crystal & space group & functional & shear modulus μ [GPa] & modulus of elasticity in tension [GPa] \\
\hline
BaLiN & P4₂/mmc & r²SCAN & 18 & 48 \\
Fe₃In₃Sn₄ & Im3̄m & r²SCAN & 34 & 87 \\
AsTe5 & Cmmm & r²SCAN+rVV10 & 13 & 36 \\
SrTe₂ & I4/mcm & r²SCAN & 21 & 52 \\
MnPd₃Zn₁₂ & P4/mmm & PBEsol & 45 & 122 \\
Bi₆O₁₂W & R3̄ & r²SCAN+rVV10 & 28 & 75 \\
Ag₂HgS₂SnTe₂ & C2 & r²SCAN+rVV10 & 13 & 35 \\
CGa₃N₃Si & Pm & r²SCAN & 133 & 328 \\